First-principles data

compound & symmetry & system & theory & remark & result & expt. \\
\hline
PdNi2 & P-3m1 & - & GGA-PBEsol & - & bulk modulus B0 210 GPa & - \\
Zn5Ni5Cd2 & P-3m1, No. 164 & - & MACE-MPA-0 (machine-learned potential) & - & stiffness matrix element C44 39.24 GPa; maximum phonon frequency at Γ (simulation cell) 321.4 cm-1 & - \\
WGeSi & Cmcm, No. 63 & (001) slab, 4.6 Å film & GGA-PBE & - & average nearest-neighbor distance 2.555 Å; slab thickness between the outermost nuclei 3.580 Å; minimum atomic pair distance r_min 2.490 Å & - \\
TaNbO5 & Pmn21 & (100) surface, 3.9 Å film & SevenNet-l3i5 (machine-learned potential) & - & surface energy γ 0.55 J/m² & - \\
HfGeSi4N8 & Pm, No. 6 & - & GFN1-xTB (tight binding) & - & hole effective mass (harmonic mean over directions) 2.818 m0; arithmetic mean of the Voigt and Reuss shear moduli 31.61 GPa; Hill-averaged Young's modulus 88.81 GPa; maximum phonon frequency at Γ (simulation cell) 991.5 cm-1; ν_VRH 0.405; aggregate compressional wave velocity VP 6.562 km/s & - \\
NbHf5C6 & P-3m1, No. 164 & Nb-site W (WNb), 1 in 4 & r²SCAN & - & unit-cell edge length a 3.256 Å; cell length c 15.96 Å; average distance from the impurity site to the 6 nearest atoms 2.236 Å; atomic volume change ΔΩ/Ω0 -0.434 % & - \\
LiRh2Si2 & P4/mbm & neutral Li-on-Si antisite, 30-atom cell & r²SCAN & - & D(E) averaged from about 0.4 eV below to about 0.4 eV above EF 0.228 states/eV per atom & - \\
zinc-blende hafnium monocarbide & F-43m, No. 216 & (110) slab, 5.3 Å film & GGA-PBEsol & - & WF 3.45 eV & HfC (Fm-3m): work function 3.4 eV \\
PbSiC2 & P3m1, No. 156 & Si-site Ga (GaSi) (site 2 of 3), 1 in 9 & r²SCAN & doubtful & net spin magnetic moment per cell 0.251 μB; maximum local spin moment 0.034 μB & - \\
GaInSc2O6 & R3, No. 146 & neutral O vacancy (VO) (site 2 of 2), 40-atom cell, from the pure elements & SevenNet-0 (machine-learned potential) & - & defect formation energy 4.38 eV & - \\
Ge3Si11 & Imm2, No. 44 & - & GGA-PBEsol & - & unit-cell edge length a 3.876 Å; lattice constant b 3.876 Å; cell length c 38.31 Å & - \\
GaIn5Se6 & - & 2D form & revPBE & doubtful & conduction band minimum below the vacuum level 3.97 eV & - \\
PtGeSe & Pca21, No. 29 & (100) slab, 6.0 Å film & GGA-PBEsol & - & conduction band minimum below the vacuum level 4.67 eV & - \\
Ge2STe & Cm, No. 8 & (010) slab, 4.0 Å film & GGA-PBE & - & calculated bandgap energy 1.04 eV & - \\
Zr2CN & P4/mmm, No. 123 & - & AM05 & - & D(E) averaged from about 0.4 eV below to about 0.4 eV above EF 0.240 states/eV per atom & - \\
In2Al4Te3Se3 & - & 2D form & r2SCAN+D4 & doubtful & ionization potential (IP) 5.66 eV & - \\